Calculated properties

evGW0 from PBE run on Mg₂OsH₆ (#225) finished: least direct gap by evGW0 = 5.05 eV